{"compound": "BaZrN2", "system": "(100) film, about 10 Å thick, with Sr for the outermost Ba", "method": "sX-LDA", "calculated smallest direct gap [eV]": 1.672}